At the HSE level, Ni2MgBiO6 [R3] shows a largest magnitude of the magnetisation integrated over one Ni-centred atomic sphere of 1.48 Bohr magnetons.
According to HSE, WCrYO6 [P-31c] has a largest magnitude of the magnetisation integrated over one Cr-centred atomic sphere of 2.45 Bohr magnetons.
According to HSE, ZnNiF4 [Cmmm] has a largest magnitude of the magnetisation integrated over one Ni-centred atomic sphere of 1.76 Bohr magnetons.
At the HSE level, CrCaP2O7 [P-1] shows a largest magnitude of the magnetisation integrated over one Cr-centred atomic sphere of 3.12 Bohr magnetons.
According to HSE, Mn2CaO4 [P2_1/m] has a largest magnitude of the magnetisation integrated over one Mn-centred atomic sphere of 3.30 Bohr magnetons. When Mn2CaO4 (orthorhombic, Pbcm) is measured, the ordered moment is 3.6 μB (for Mn, 4.2 K).
According to HSE, FeMnMgO4 [P4_122] has a largest magnitude of the magnetisation integrated over one Fe-centred atomic sphere of 4.01 Bohr magnetons, a largest magnitude of the magnetisation integrated over one Mn-centred atomic sphere of 3.36 Bohr magnetons and a largest magnitude of the magnetisation integrated over one O-centred atomic sphere of 0.18 Bohr magnetons.
According to HSE, NaVO(PO4) [Pnma] has a largest magnitude of the magnetisation integrated over one V-centred atomic sphere of 0.72 Bohr magnetons.
At the HSE level, SnMnCaBr6 [P-31c] shows a largest magnitude of the magnetisation integrated over one Mn-centred atomic sphere of 4.56 Bohr magnetons.
At the HSE level, IrScFeO6 [P-31c] shows a largest magnitude of the magnetisation integrated over one Fe-centred atomic sphere of 4.05 Bohr magnetons, a largest magnitude of the magnetisation integrated over one Ir-centred atomic sphere of 1.13 Bohr magnetons and a largest magnitude of the magnetisation integrated over one O-centred atomic sphere of 0.11 Bohr magnetons.
According to HSE, Cr2FeBi3O12 [C2/c] has a largest magnitude of the magnetisation integrated over one Fe-centred atomic sphere of 3.90 Bohr magnetons and a largest magnitude of the magnetisation integrated over one O-centred atomic sphere of 0.13 Bohr magnetons.
At the HSE level, ZnAgSrF6 [C2/c] shows a largest magnitude of the magnetisation integrated over one Ag-centred atomic sphere of 0.64 Bohr magnetons.
According to HSE, KVO5P [P2_12_12_1] has a largest magnitude of the magnetisation integrated over one V-centred atomic sphere of 0.71 Bohr magnetons.
According to HSE, SrN [C2/m] has a largest magnitude of the magnetisation integrated over one N-centred atomic sphere of 0.26 Bohr magnetons.
At the HSE level, Tl2AuF8 [C2/m] shows a largest magnitude of the magnetisation integrated over one Au-centred atomic sphere of 0.60 Bohr magnetons.
According to HSE, PdCoCa2O5 [Cmc2_1] has a largest magnitude of the magnetisation integrated over one Co-centred atomic sphere of 2.43 Bohr magnetons.
At the HSE level, Na6MnI2Br6 [Fm-3m] shows a largest magnitude of the magnetisation integrated over one Mn-centred atomic sphere of 4.60 Bohr magnetons.
According to HSE, OsSr2LiN4 [P2_1/m] has a largest magnitude of the magnetisation integrated over one Os-centred atomic sphere of 0.29 Bohr magnetons.
According to HSE, MnScInF6 [P312] has a largest magnitude of the magnetisation integrated over one Mn-centred atomic sphere of 4.29 Bohr magnetons.
According to HSE, IrCoCa3O6 [C2/c] has a largest magnitude of the magnetisation integrated over one Co-centred atomic sphere of 2.64 Bohr magnetons and a largest magnitude of the magnetisation integrated over one Ir-centred atomic sphere of 0.49 Bohr magnetons.
At the HSE level, PdTlF4 [C2/c] shows a largest magnitude of the magnetisation integrated over one Pd-centred atomic sphere of 0.61 Bohr magnetons.
According to HSE, ordered K0.5Na0.5CoBr4 [P1] has a largest magnitude of the magnetisation integrated over one Co-centred atomic sphere of 2.87 Bohr magnetons and a largest magnitude of the magnetisation integrated over one Br-centred atomic sphere of 0.17 Bohr magnetons.
According to HSE, MnCaRbBr5 [C2/c] has a largest magnitude of the magnetisation integrated over one Mn-centred atomic sphere of 4.44 Bohr magnetons.
According to HSE, VCoO3 [P-1] has a largest magnitude of the magnetisation integrated over one Co-centred atomic sphere of 2.56 Bohr magnetons and a largest magnitude of the magnetisation integrated over one V-centred atomic sphere of 0.77 Bohr magnetons.
According to HSE, In3MnRb3Br8 [R-3m] has a largest magnitude of the magnetisation integrated over one Mn-centred atomic sphere of 4.60 Bohr magnetons.